Calculated properties

* scandium osmium germanide ScOsGe in P-62m, after r2SCAN structural relaxation: LAK average carrier speed at the Fermi level 5.21 ×10⁵ m/s
* Mg2Ir5ZnB2 in P4/mbm, r2SCAN structure: r2SCAN + spin-orbit coupling average carrier speed at the Fermi level 5.99 ×10⁵ m/s